Calculations on a Sb-for-Ta substitution (Sb_{Ta}) in orthorhombic ordered Ta0.5Nb0.5N [Pmm2] (12.5% antimony, -1% biaxial epitaxial strain on (010), i.e. {11-20} referred to the hexagonal parent cell) with GGA-PBEsol yield a DOS near EF (about ±0.4 eV) of 0.092 states/eV per atom.
With GGA-PBEsol, we obtain for cuprite-type Ag2O(111) surface (8.1 Å thick) a ⟨dNN⟩ of 2.044 Å, a film thickness measured between the outermost atomic centers of 6.734 Å and a shortest nearest-neighbor distance of 2.016 Å.
With GGA-PBE, we obtain for tetragonal CoPtAl2(110) surface [P4/mmm] (6.4 Å thick) a net magnetization of 0.06 Bohr magnetons per atom.
With PBE+D3(BJ), we obtain for neutral Nb on the Mo site (Nb_{Mo}) (site 2 of 3) in trigonal NbMo3S7Se [P3m1] (36-atom supercell) a mean outward displacement of first-shell atoms from the defect site of 0.034 Å and a max. displacement of host atoms of 0.041 Å.